Simulation summary

[r²SCAN, intrinsic part, bands filled at 300 K] RuPt2 (P63/mmc): intrinsic spin Hall conductivity calculated with r²SCAN = 1291 ħ/e S/cm, unconventional spin Hall conductivity (r²SCAN, spin polarisation along the spin flow) = 165 ħ/e S/cm
[r²SCAN, intrinsic part, bands filled at 300 K] HfTaWGe (Cmcm): intrinsic spin Hall conductivity calculated with r²SCAN = -685 ħ/e S/cm, unconventional spin Hall conductivity (r²SCAN, spin polarisation along the spin flow) = 87 ħ/e S/cm
[r²SCAN, intrinsic part, bands filled at 300 K] Li2NiIr2Zn (Amm2, #38): intrinsic spin Hall conductivity calculated with r²SCAN = 552 ħ/e S/cm, unconventional spin Hall conductivity (r²SCAN, spin polarisation along the spin flow) = 415 ħ/e S/cm
[r²SCAN, intrinsic part, bands filled at 300 K] HfTaN (P3m1, #156): intrinsic spin Hall conductivity calculated with r²SCAN = -500 ħ/e S/cm, unconventional spin Hall conductivity (r²SCAN, spin polarisation along the spin flow) = 86 ħ/e S/cm